Calculated properties

According to DFT-r2SCAN, CaPd7 in Fm-3m has a density of states within about 0.4 eV of the Fermi energy of 1.114 states/eV per atom.

According to DFT-HSE06, a (001) slab of RhTaO4 in P2/c (5.1 Å slab) has a valence band maximum below the vacuum level of 6.7 eV.